Relaxed structures from a DFT study of these cases:
- interstitial Cl in RuTi (Pm-3m)
- a neutral Ru vacancy in RuTi (Pm-3m)
- Cl trapped at a vacancy of Ru in RuTi (Pm-3m)
- a neutral Ti vacancy in RuTi (Pm-3m)
- Cl trapped at a vacancy of Ti in RuTi (Pm-3m)
- Cl migration by the interstitial mechanism in RuTi (Pm-3m)

They can include metastable forms, forms that only their symmetry keeps from distorting, and reference structures, such as a clean host or a free molecule. Many lattices were held, and may come from another functional. Learned potentials proposed many of the starting structures, and made any amorphous part.

A supercell (1 Cl, 54 Ru and 54 Ti atoms), relaxed in r2SCAN:
109
Lattice="9.209 0 9.209 0 9.209 9.209 0 -9.209 9.209" pbc="T T T"
Ru 3.071 0 3.635
Ti 1.498 -1.572 4.685
Ti 1.498 1.572 4.685
Ru 3.07 -3.081 6.172
Ru 6.152 0 6.172
Ru 3.07 3.082 6.172
Ru 3.07 0 6.317
Ti 1.534 -4.596 7.675
Ti 1.538 -1.532 7.709
Ti 4.603 -1.532 7.709
Ti 1.538 1.533 7.709
Ti 4.603 1.533 7.709
Ti 1.534 4.597 7.675
Ru 3.07 -3.07 9.22
Ru 6.143 -3.072 9.215
Ru -0.001 0 9.221
Ru 6.141 0 9.221
Ru 3.07 3.071 9.22
Ru 6.143 3.073 9.215
Ru 3.07 0 9.254
Ti 1.458 -7.596 10.743
Ti 1.542 -4.597 10.743
Ti 4.599 -4.598 10.744
Ti 1.534 -1.535 10.743
Ti 4.606 -1.535 10.744
Ti 7.669 -1.528 10.744
Ti 1.534 1.536 10.743
Ti 4.606 1.536 10.744
Ti 7.668 1.529 10.743
Ti 1.542 4.598 10.743
Ti 4.599 4.599 10.743
Ti 1.46 7.598 10.743
Ru 3.07 0 12.233
Ru 3.07 -6.12 12.32
Ru 6.149 -6.129 12.285
Ru 3.07 -3.07 12.266
Ru 6.143 -3.073 12.272
Ru 9.2 -3.079 12.285
Ru -0.001 0 12.266
Ru 6.141 0 12.266
Ru 9.191 0 12.32
Ru 3.07 3.071 12.266
Ru 6.143 3.073 12.272
Ru 9.2 3.08 12.285
Ru 3.07 6.121 12.32
Ru 6.149 6.13 12.285
Ti 1.534 -4.596 13.812
Ti 4.606 -4.596 13.812
Ti 7.675 -4.604 13.811
Ti 1.538 -1.532 13.778
Ti 4.603 -1.532 13.778
Ti 7.667 -1.536 13.812
Ti 1.538 1.533 13.778
Ti 4.603 1.533 13.778
Ti 7.667 1.536 13.812
Ti 1.534 4.597 13.812
Ti 4.606 4.597 13.812
Ti 7.675 4.605 13.811
Ti 4.642 -7.637 13.894
Ti 4.643 7.637 13.894
Ru 3.07 0 15.17
Ru 9.199 -6.128 15.33
Ru 3.07 -3.081 15.315
Ru 6.151 -3.08 15.33
Ru 6.152 0 15.315
Ru 3.07 3.082 15.315
Ru 6.151 3.081 15.33
Ru 9.199 6.129 15.33
Ru 6.151 -6.128 15.366
Ru 9.199 -3.08 15.366
Ru 9.198 0 15.381
Ru 9.199 3.081 15.366
Ru 6.151 6.129 15.366
Ti 1.498 -1.572 16.802
Ti 4.642 -1.572 16.802
Ti 1.498 1.572 16.802
Ti 4.642 1.572 16.802
Ti 7.667 -7.673 16.884
Ti 4.606 -4.612 16.884
Ti 7.675 -4.604 16.885
Ti 7.682 -1.536 16.884
Ti 7.682 1.536 16.884
Ti 4.606 4.612 16.884
Ti 7.675 4.605 16.885
Ti 7.667 7.673 16.884
Ru 3.071 0 17.852
Ru 9.2 -6.129 18.411
Ru 3.07 -3.088 18.376
Ru 6.149 -3.079 18.411
Ru 9.206 -3.072 18.424
Ru 6.158 0 18.376
Ru 3.07 3.089 18.376
Ru 6.149 3.08 18.411
Ru 9.206 3.073 18.424
Ru 9.2 6.13 18.411
Ti 7.674 -4.604 19.953
Ti 4.68 -1.61 19.953
Ti 7.68 -1.528 19.953
Cl 3.068 0.002 19.952
Ti 7.681 1.529 19.953
Ti 4.681 1.611 19.953
Ti 7.675 4.605 19.953
Ru 9.206 -3.073 21.481
Ru 6.159 0 21.529
Ru 9.206 3.073 21.481
Ti 7.682 -1.536 23.021
Ti 7.682 1.536 23.021
Ru 9.198 0 24.524
Ru 9.191 0 27.585

A supercell (1 Cl, 53 Ru and 54 Ti atoms), relaxed in r2SCAN:
108
Lattice="9.209 0 9.209 0 9.209 9.209 0 -9.209 9.209" pbc="T T T"
Ru 0 -3.071 3.073
Ru 0 0 3.065
Ru 3.072 0 3.073
Ru 0 3.071 3.073
Ti 1.533 -1.533 4.601
Ti 1.533 1.533 4.601
Ru 0 -6.124 6.135
Ru 0 -3.063 6.14
Ru 3.069 -3.069 6.138
Ru 0 0 6.142
Ru 3.064 0 6.14
Ru 6.124 0 6.135
Ru 0 3.063 6.14
Ru 3.069 3.069 6.138
Ru 0 6.124 6.135
Ti 1.534 -4.586 7.677
Ti 1.53 -1.53 7.676
Ti 4.586 -1.534 7.677
Ti 1.53 1.53 7.676
Ti 4.586 1.533 7.677
Ti 1.534 4.586 7.677
Ru 0 -6.078 9.241
Ru 3.079 -6.13 9.215
Ru 3.067 -3.067 9.213
Ru 6.131 -3.079 9.216
Ru 0 -3.048 9.21
Ru 0 0 9.213
Ru 3.048 0 9.21
Ru 6.078 0 9.241
Ru 0 3.048 9.21
Ru 3.067 3.066 9.213
Ru 6.131 3.079 9.216
Ru 0 6.078 9.242
Ru 3.079 6.13 9.216
Ti 1.521 -7.689 10.729
Ti 4.605 -4.605 10.748
Ti 1.532 -1.532 10.745
Ti 7.689 -1.521 10.729
Ti 1.532 1.532 10.745
Ti 7.689 1.521 10.729
Ti 4.605 4.604 10.748
Ti 1.521 7.688 10.729
Ti 1.536 -4.599 10.751
Ti 4.599 -1.536 10.751
Ti 4.599 1.536 10.751
Ti 1.536 4.598 10.751
Ru 3.066 -6.144 12.275
Ru 6.137 -6.137 12.282
Ru 0 -3.069 12.28
Ru 3.073 -3.073 12.282
Ru 6.144 -3.065 12.275
Ru 0 0 12.264
Ru 3.069 0 12.28
Ru 6.138 0 12.282
Ru 0 3.069 12.28
Ru 3.073 3.073 12.282
Ru 6.144 3.065 12.275
Ru 3.066 6.144 12.275
Ru 6.137 6.136 12.282
Ti 4.598 -7.675 13.814
Ti 1.534 -4.611 13.814
Ti 4.605 -4.605 13.813
Ti 7.676 -4.598 13.814
Ti 1.544 -1.543 13.811
Ti 4.612 -1.534 13.814
Ti 7.677 -1.533 13.81
Ti 1.544 1.543 13.811
Ti 4.612 1.534 13.814
Ti 7.677 1.533 13.81
Ti 1.534 4.611 13.814
Ti 4.605 4.604 13.813
Ti 7.676 4.598 13.814
Ti 4.598 7.675 13.814
Ru 0 0 15.204
Ru 6.141 -3.069 15.347
Ru 3.085 0 15.344
Ru 6.146 0 15.349
Ru 6.141 3.069 15.347
Ru 6.136 -6.135 15.355
Ru 3.074 -3.074 15.355
Ru 3.074 3.074 15.355
Ru 6.136 6.135 15.355
Ti 7.619 -7.619 16.899
Ti 4.605 -4.604 16.89
Ti 7.676 -4.586 16.886
Ti 1.59 -1.59 16.899
Ti 4.624 -1.534 16.886
Ti 7.68 -1.53 16.885
Ti 4.624 1.533 16.886
Ti 7.68 1.53 16.885
Ti 1.591 1.59 16.898
Ti 4.605 4.605 16.89
Ti 7.676 4.586 16.886
Ti 7.62 7.619 16.899
Cl 0.001 0 17.58
Ru 6.143 -3.066 18.422
Ru 6.162 0 18.419
Ru 6.143 3.066 18.422
Ru 3.132 0 18.45
Ti 7.674 -4.599 19.96
Ti 4.611 -1.536 19.96
Ti 7.677 -1.532 19.954
Ti 4.611 1.536 19.96
Ti 7.677 1.532 19.954
Ti 7.674 4.598 19.96
Ru 6.141 0 21.489
Ti 7.666 -1.543 23.02
Ti 7.666 1.543 23.02

A supercell (1 Cl, 54 Ru and 53 Ti atoms), relaxed in r2SCAN:
108
Lattice="9.209 0 9.209 0 9.209 9.209 0 -9.209 9.209" pbc="T T T"
Ru 0 0 0.002
Ti 1.536 -1.608 4.606
Cl 1.536 1.134 4.605
Ru 0.002 -3.074 6.139
Ru 3.081 0 6.15
Ru 6.139 0 6.14
Ti 1.536 -4.607 7.675
Ti 1.536 -1.54 7.688
Ti 4.607 -1.537 7.677
Ti 4.604 1.537 7.673
Ti 1.535 1.575 7.698
Ti 1.536 4.606 7.666
Ru 0.001 -6.139 9.199
Ru 0.001 -3.069 9.209
Ru 3.069 -3.069 9.209
Ru 6.14 -3.071 9.21
Ru 0 0 9.208
Ru 3.07 0 9.208
Ru 6.139 0.001 9.209
Ru 0.001 3.07 9.221
Ru 3.07 3.07 9.22
Ru 6.14 3.068 9.209
Ru 0.001 6.14 9.211
Ru 3.069 6.14 9.21
Ti 1.535 -7.634 10.722
Ti 1.535 -1.535 10.745
Ti 4.607 -1.542 10.742
Ti 7.673 -1.537 10.742
Ti 4.605 1.532 10.743
Ti 7.675 1.536 10.746
Ti 1.536 4.602 10.745
Ti 4.611 4.604 10.739
Ti 1.536 7.669 10.732
Ti 1.535 -4.603 10.753
Ti 4.594 -4.615 10.755
Ti 1.535 1.533 10.751
Ru 3.095 -6.111 12.256
Ru 0.002 -3.062 12.281
Ru 3.069 -3.062 12.281
Ru 6.141 -3.069 12.28
Ru 0 -0.001 12.279
Ru 3.071 -0.001 12.278
Ru 6.141 0 12.279
Ru 9.199 0 12.271
Ru 0.001 3.068 12.28
Ru 3.07 3.068 12.28
Ru 6.128 3.07 12.28
Ru 0.002 6.135 12.281
Ru 3.069 6.135 12.28
Ru 6.139 6.14 12.279
Ti 4.628 -7.634 13.814
Ti 1.536 -4.627 13.814
Ti 4.598 -4.603 13.814
Ti 7.676 -4.607 13.814
Ti 1.536 -1.539 13.814
Ti 4.603 -1.534 13.814
Ti 7.662 -1.54 13.814
Ti 1.536 1.531 13.814
Ti 4.6 1.533 13.814
Ti 7.652 1.575 13.814
Ti 1.536 4.582 13.814
Ti 4.604 4.602 13.814
Ti 7.682 4.607 13.814
Ti 4.619 7.669 13.814
Ru 6.152 -6.14 15.348
Ru 0.002 -3.062 15.348
Ru 3.069 -3.062 15.348
Ru 6.14 -3.069 15.348
Ru 0 -0.001 15.35
Ru 6.141 0.001 15.349
Ru 0.001 3.068 15.349
Ru 3.07 3.068 15.349
Ru 6.128 3.07 15.348
Ru 3.07 6.135 15.348
Ru 6.14 6.14 15.348
Ru 3.095 -6.111 15.372
Ru 3.071 -0.001 15.35
Ru 9.2 0 15.358
Ru 9.185 3.098 15.372
Ti 7.675 -7.677 16.885
Ti 4.594 -4.616 16.873
Ti 7.669 -4.605 16.889
Ti 1.535 -1.535 16.884
Ti 4.607 -1.542 16.886
Ti 7.673 -1.537 16.886
Ti 1.535 1.533 16.878
Ti 4.605 1.533 16.885
Ti 7.675 1.537 16.882
Ti 4.611 4.604 16.889
Ti 7.686 4.594 16.873
Ti 7.672 7.667 16.886
Ru 6.14 -3.071 18.418
Ru 3.07 0 18.42
Ru 6.14 0 18.418
Ru 3.07 3.07 18.408
Ru 6.14 3.068 18.418
Ti 7.669 4.604 19.948
Ti 7.686 -4.615 19.964
Ti 4.607 -1.537 19.951
Ti 7.673 -1.542 19.951
Ti 4.605 1.536 19.955
Ti 7.675 1.532 19.952
Ru 9.185 -6.111 21.465
Ru 3.082 0 21.479
Ru 6.14 0 21.488
Ru 6.152 3.069 21.489
Ti 7.677 -1.534 23.023
Ti 7.68 1.533 23.023
